Calculated properties

crystal; symmetry; method; result; experimental value
Ba4Fe6O12Te; I-43m; r²SCAN+U+rVV10; "density 4.10 g/cc; decomposition energy (negative if stable) 42 meV atom⁻¹"; -
Na6O(SO4)2; Fm-3m; DFT-PBEsol; "density 2.54 g/cc; decomposition energy (negative if stable) -17 meV atom⁻¹"; -
Sc3Co; Pnma; DFT (r2SCAN); "density 3.99 g/cc; decomposition energy (negative if stable) 22 meV atom⁻¹; energy of cohesion 4.32 eV/atom; density of states at the Fermi energy 0.98 per eV per atom"; -
PtTe2; Pnnm; DFT (r2SCAN); "density 9.57 g/cc; decomposition energy (negative if stable) 186 meV atom⁻¹; energy of cohesion 3.65 eV/atom; density of states at the Fermi energy 0.70 per eV per atom"; PtTe2 (moncheite, P-3m1): density = 10.16 g/cm³
Ti9Sn4C6; P-3m1; DFT (r2SCAN); "density 6.14 g/cc; decomposition energy (negative if stable) 23 meV atom⁻¹; energy of cohesion 6.13 eV/atom; density of states at the Fermi energy 0.30 per eV per atom"; -
ZnMoO4; C2/m; DFT (r2SCAN); "density 4.65 g/cc; energy of cohesion 5.05 eV/atom"; ZnMoO4 (P-1): density = 4.34 g/cm³
thiospinel Ni2CoS4; -; DFT (r2SCAN); "density 4.71 g/cc; decomposition energy (negative if stable) 38 meV atom⁻¹; energy of cohesion 4.18 eV/atom; density of states at the Fermi energy 0.39 per eV per atom"; -
VMo2O6; P4_2/mnm; DFT (r2SCAN); "density 5.89 g/cc; decomposition energy (negative if stable) 29 meV atom⁻¹; energy of cohesion 5.93 eV/atom; density of states at the Fermi energy 0.31 per eV per atom"; -